Bi1 S4 Sb3 Sc4 [I4mm]
functional: PBEsol
V/N: 22 Å3/atom

Al1 As1 B3 N3 [Amm2], pressurized to 1.5 GPa
functional: SevenNet-l3i5 (machine-learned potential)
V/N: 9 Å3/atom

Ca6SnO8 [Fm-3m], at 4.5 GPa
functional: rigid-ion Morse (force field)
V/N: 14 Å3/atom

tantalum zirconium titanium nitride TaZr₂TiN₄ [Cmmm]
functional: optB88-vdW
V/N: 11 Å3/atom

ordered Al₀.₅In₀.₅As₀.₅Sb₀.₅ [R3m]
functional: r2SCAN
V/N: 29 Å3/atom

Mo-Au-Zn compound MoAuZn [P4mm]
functional: HSE06
V/N: 16 Å3/atom

ordered Ba₀.₅Sr₀.₅WO₄ [I4̄]
functional: CHGNet 0.3.0 (machine-learned potential)
V/N: 16 Å3/atom

Bi1 Br1 S1 Sr4 Te1 [I4̄m2]
functional: rVV10
V/N: 35 Å3/atom

SiSeSF5 [Cm]
functional: LDA
V/N: 14 Å3/atom

ordered In₀.₇₅Al₀.₂₅Sb₀.₂₅As₀.₇₅ [R3m]
functional: PBEsol
V/N: 28 Å3/atom

Ag-Y-Sc compound AgY₂Sc [P4/mmm]
functional: r2SCAN
V/N: 27 Å3/atom

TaS [I41md]
functional: HSE06
V/N: 15 Å3/atom

Ba1 Br1 P1 Sr1 [R3m]
functional: r2SCAN
V/N: 35 Å3/atom

CSiGe2 [Pmm2]
functional: HISS
V/N: 16 Å3/atom

Bi1 O1 Se1 [I4/mmm], ε_[001] = +1%, uniaxial
functional: PET-OMat-S (machine-learned potential)
V/N: 21 Å3/atom

In-Ga-Sn compound InGa₂Sn [Fm3̄m]
functional: PET-OMAD-S (machine-learned potential)
V/N: 22 Å3/atom

As1 Sb2 Sn1 [Pmm2]
functional: PBEsol
V/N: 27 Å3/atom

As2 O2 Se1 [I4/mmm]
functional: optB88-vdW
V/N: 15 Å3/atom

Cd6 S2 Se5 Zn1 [R3m]
functional: r2SCAN
V/N: 27 Å3/atom

vanadium phosphide V₃P [Pm3̄n]
functional: r2SCAN
V/N: 12 Å3/atom

ordered SnSi₁.₅Ge₀.₅C₂ [R3m], pressurized to 6 GPa
functional: PBEsol
V/N: 14 Å3/atom

Y4RuCu3 [P4/mmm]
functional: rev-vdW-DF2
V/N: 20 Å3/atom

calcium platinum germanide CaPt₂Ge₂ [I4/mmm]
functional: PBEsol
V/N: 19 Å3/atom

Ba2CaRuSe6 [I4/m]
functional: mBEEF
V/N: 28 Å3/atom